Compound	Symmetry	Case	Method	Ionization energy [eV]
SrGeSe3(001) surface	C2/m, #12	9.4 Å film	DFT (r2SCAN)	5.34
KNaZnSe2	-	thin film exposing the (001) face, about 8 Å thick (on the ordered crystal's own axes)	DFT-PBEsol	4.64
TiCrCl6	-	sheet	PBEsol+SOC	5.16
Ba4P2O	Cmce	(110) surface, 16.2 Å film	hybrid DFT (HSE06)	2.81